r²SCAN+D3(BJ) run on LaBr2 (R3m) finished: average Fermi velocity = 1.064 10⁵ m/s
HSE06 hybrid DFT run on ZrW2N3 (R32), on the lattice of TiW2N3 finished: calculated band gap = 0.00 eV
DFT (PBEsol) run on GaAl3P2Sb2 (P-4m2), +2% uniaxial strain along [001] finished: atomic volume = 24.5 Å³/atom
r²SCAN+rVV10 run on GeSe2 (P63mc) finished: atomic volume = 22.9 Å³/atom
DFT (PBEsol) run on Ir2CuSn (Fm-3m) finished: atomic volume = 14.7 Å³/atom
DFT (PBEsol) run on Ba2PbGe (C2) finished: electronic density of states near the Fermi level (within about 0.4 eV) = 0.507 states/eV per atom, maximum zone-centre vibrational frequency of the computational cell = 145.1 cm⁻¹
r2SCAN meta-GGA run on ordered Zr0.5Ti0.5O2 (I-4m2) finished: formation enthalpy = -3.48 eV/atom [experiment: ZrTiO4 (Pbcn): formation enthalpy -2024.1 kJ/mol (298 K)]
PBEsol+D3(BJ) run on ordered HgS0.5Te0.5 (P-4m2), +3% biaxial strain in the (001) plane, other dimensions held finished: calculated band gap = 0.00 eV